DFT results

Q: What does r²SCAN give for tungsten vanadium silicide (W$_2$VSi$_3$) (Cm, no. 8)?
A: The avg. NN distance at the V site (10 neighbors) is 2.683 Å.

Q: What does MACE-MPA-0 (machine-learned potential) give for ordered Sn$_{0.25}$Ge$_{0.75}$O$_2$ (C2/m, no. 12)?
A: The formation energy per atom is -1.76 eV atom⁻¹.

Task: estimate the SevenNet-l3i5 (machine-learned potential) result for ordered In$_{0.5}$Ga$_{0.5}$N (Cm, no. 8) (-0.5% [010] uniaxial strain).
Answer: average volume per atom 13.8 Å³ per atom

Task: estimate the GGA-PBEsol result for TiNi$_2$Sn intermetallic (Fm-3m, no. 225).
Answer: density of states within about 0.2 eV of the Fermi energy 0.647 states/eV per atom and average v$_F$ 3.093 10⁵ m/s

Q: What does LDA give for Cd1 Hg1 Se1 Te1 (Pmm2, no. 25) (remark: doubtful)?
A: The Voigt–Reuss–Hill shear modulus is 14.21 GPa, the isotropic Young's modulus in the Voigt–Reuss–Hill (VRH) scheme is 38.99 GPa, the Poisson's ratio (Hill) is 0.371, the longitudinal wave velocity of the polycrystalline aggregate is 3.147 km s⁻¹, the polycrystalline transverse sound velocity is 1.423 km s⁻¹ and the Debye temperature derived from elastic moduli is 152.5 K.

Task: estimate the TPSS result for strontium titanium zirconium oxide (Sr$_2$TiZrO$_6$) (P4/mmm, no. 123).
Answer: average volume per atom 13.3 Å³ per atom

Q: What does LDA give for ordered Hf$_{0.5}$Zr$_{0.5}$O$_2$ (P-4m2, no. 115)?
A: The average volume per atom is 10.7 Å³ per atom.

Q: What does GGA-PBE give for BaAlGe (P-6m2) (+0.75% biaxial strain in the (0001) plane)?
A: The frequency of the lowest Γ-point optical mode (negative values denote imaginary frequencies) is 48.91 cm^-1.

Q: What does GGA-PBEsol give for ordered Hf$_{0.5}$Ti$_{0.5}$N (R3m, no. 160)?
A: The frequency of the lowest Γ-point optical mode (negative values denote imaginary frequencies) is 139.4 cm^-1.

Q: What does r²SCAN give for cobalt nickel silicide (CoNiSi$_2$) (Pmn2$_1$, no. 31) (-1.5% (100) biaxial strain)?
A: The density of states within about 0.2 eV of the Fermi energy is 0.273 states/eV per atom.

Q: What does r²SCAN give for wurtzite lithium fluoride (+2% (0001) biaxial strain)?
A: The theoretical energy gap is 8.38 eV.
As measured, unstrained LiF (Fm-3m) has a band gap of 14.2 eV (single crystal, direct).

Q: What does GFN1-xTB (tight binding) give for ordered Ge$_{0.75}$Si$_{0.25}$ (P3m1, no. 156) (+1.5% (0001) biaxial strain) (remark: without LO-TO splitting)?
A: The ω$_{max}$(Γ) is 309 cm^-1.

Task: estimate the GGA-PBEsol result for Ca2SbTaO6 (I4/m).
Answer: electron band mass 0.55 m₀

Q: What does GGA-PBE give for yttrium indium nitride (YIn$_3$N$_4$) (Pm-3m, no. 221)?
A: The Voigt–Reuss–Hill shear modulus is 95.62 GPa, the isotropic Young's modulus in the Voigt–Reuss–Hill (VRH) scheme is 237.3 GPa, the elastic stiffness constant C$_{11}$ is 255.5 GPa, the elastic stiffness constant C$_{12}$ is 101.4 GPa, the elastic stiffness constant C$_{44}$ is 110.5 GPa and the Poisson's ratio (Hill) is 0.241.

Task: estimate the GW (G0W0@PBE) result for wurtzite aluminium phosphide (P6$_3$mc, no. 186).
Answer: theoretical energy gap 2.75 eV
Measurements on AlP (phase not stated) find a band gap of 2.5 eV (indirect, at low temperature).

Q: What does EAM (force field) give for dhcp gold?
A: The elastic stiffness constant C$_{44}$ is 22.45 GPa.